* CH₃-functionalized silicon (111) with a single Si-CH₃ bond at each outermost atom, etch step (*Si)3Si(CH3) + HF(g) → (*Si)3SiF + CH4(g) (HF replacing CH3), 1.15 nm² cell: r²SCAN+rVV10 (remark: its k-points omit Γ, so the gap may be too wide) highest occupied level of the slab (before the step, relative to vacuum) -4.10 eV, lowest unoccupied level of the slab (before the step, relative to vacuum) -2.71 eV, highest occupied level of the slab (after the step, with any gaseous product gone, relative to vacuum) -4.30 eV
* OH-terminated α-cristobalite SiO₂(101) with 4.9 OH nm⁻² as single silanols, reaction O-H* + SiH2I2 → O-SiHI2* + H2 (first ligand exchange), 1.63 nm² cell: r²SCAN+rVV10 highest occupied level of the slab (before the step, relative to vacuum) -8.31 eV, lowest unoccupied level of the slab (before the step, relative to vacuum) -1.60 eV, change in the cell's outward dipole (at the transition state, from the surface before the step) -0.11 e Å
* β-Si3N4(10-10) with 4.5 NH2 and 4.5 NH per nm², etch step (*N)3Si(NH2) + HCl(g) → (*N)3SiCl + NH3(g) (HCl replacing NH2), 1.32 nm² cell: r²SCAN+rVV10 highest occupied level of the slab (before the step, relative to vacuum) -4.84 eV, lowest unoccupied level of the slab (before the step, relative to vacuum) -0.72 eV, highest occupied level of the slab (after the step, with any gaseous product gone, relative to vacuum) -5.14 eV, lowest unoccupied level of the slab (after the step, with any gaseous product gone, relative to vacuum) -0.81 eV
* initially bare monoclinic ZrO2(-111), after replacing 1.5 O per nm² by 2 Br each, 1.33 nm² cell: r²SCAN+rVV10 highest occupied level of the slab (relative to vacuum) -6.99 eV, lowest unoccupied level of the slab (relative to vacuum) -3.53 eV
* Si₀.₅Ge₀.₅(100)-(2×1), with one H on each dimer atom, after replacing 3.3 H per nm² by Cl, 1.23 nm² cell: r²SCAN+rVV10 (remark: one random arrangement of the alloy; this method missed its lab check on level shifts) highest occupied level of the slab (relative to vacuum) -5.68 eV, lowest unoccupied level of the slab (relative to vacuum) -4.29 eV
* amorphous Al₂O₃ slab carrying 7.2 F atoms per nm² of surface, etch step HCl(g) → Cl (on 1 Al) + H (on 1 O) (HCl splitting its H-Cl bond, starting over Al and O), 1.11 nm² cell: r²SCAN+rVV10 (remark: one patch of a glass that a learned potential made; the surface is metastable, as it has a lower form) highest occupied level of the slab (before the step, relative to vacuum) -8.39 eV, lowest unoccupied level of the slab (before the step, relative to vacuum) -3.91 eV, change in the cell's outward dipole (at the transition state, from the surface before the step) -0.02 e Å
* aminated (001) surface of monoclinic HfO₂, bearing bridging NH₂ and OH at 3.8 and 3.8 nm⁻², respectively, after adsorbing 0.9 HF per nm², 1.05 nm² cell: HSE06//r²SCAN+rVV10 (remark: a rebuilt layer, which a real surface needn't reach; the starting surface has a lower form) highest occupied level of the slab (relative to vacuum) -5.53 eV, lowest unoccupied level of the slab (relative to vacuum) -0.66 eV
* biaxially strained H-passivated Si(001)-2×1 (ε = −1.5%), neutral Sn atom on Si's site, 2.29 nm² cell: r²SCAN+rVV10 (remark: its k-points omit Γ, so the gap may be too wide) highest occupied level of the slab (with Sn in the sixth atomic layer, relative to vacuum) -4.98 eV, lowest unoccupied level of the slab (with Sn in the sixth atomic layer, relative to vacuum) -3.70 eV, highest occupied level of the slab (with Sn in the ninth atomic layer, relative to vacuum) -4.97 eV, lowest unoccupied level of the slab (with Sn in the ninth atomic layer, relative to vacuum) -3.70 eV
* 4H-SiC(0001̄) covered by adsorbed hydrogen, reaction SiH4(g) + H* → SiH3* + H2(g) (exchange with a surface group; the molecule's Si atom gives one of its own H atoms to the leaving group, and takes the surface's) at a surface C atom, 0.98 nm² cell: r²SCAN+rVV10 (remark: its k-points omit Γ, so the gap may be too wide) highest occupied level of the slab (before the step, relative to vacuum) -4.18 eV, lowest unoccupied level of the slab (before the step, relative to vacuum) -0.94 eV, highest occupied level of the slab (after the step, with any gaseous product gone, relative to vacuum) -4.56 eV, lowest unoccupied level of the slab (after the step, with any gaseous product gone, relative to vacuum) -1.32 eV
* Ge(111), with one H on each top Ge atom, etch step (*Ge)2GeF2 + HF(g) + NH3(g) → (*Ge)GeF3 + *GeH + NH3(g) (HF breaking the Ge-Ge back bond, with NH3 as the proton's relay; once the site has reacted with 1 HF), 1.25 nm² cell: r²SCAN+rVV10 (remark: its k-points omit Γ, so the gap may be too wide) highest occupied level of the slab (before the step, relative to vacuum) -5.20 eV, lowest unoccupied level of the slab (before the step, relative to vacuum) -3.65 eV, highest occupied level of the slab (after the step, with any gaseous product gone, relative to vacuum) -5.45 eV, lowest unoccupied level of the slab (after the step, with any gaseous product gone, relative to vacuum) -3.98 eV
* initially bare wurtzite ZnO(10-10), after adsorbing 4.5 HCl per nm², 1.34 nm² cell: HSE06//r²SCAN+rVV10 highest occupied level of the slab (relative to vacuum) -8.03 eV, lowest unoccupied level of the slab (relative to vacuum) -5.38 eV
* amorphous Si₂N₂O with 1.7 × 10¹⁴ NH₂/cm², 3.4 × 10¹⁴ OH/cm² and 3.4 × 10¹⁴ NH/cm², etch step (*NH)2(*O)Si(OH) + HF(g) → (*NH)(*O)SiF(OH) + *NH2 (HF breaking the Si-N back bond, with a neighbouring group of the surface as the proton's relay), at the Si that starts bonded to O at 1.62, O at 1.66, N at 1.70 and N at 1.73 Å, whose 1.70 Å bond breaks, 1.18 nm² cell: r²SCAN+rVV10 (remark: one patch of a glass that a learned potential made; one site of one small amorphous model; the surface is metastable, as it has a lower form) highest occupied level of the slab (before the step, relative to vacuum) -5.58 eV, lowest unoccupied level of the slab (before the step, relative to vacuum) -1.14 eV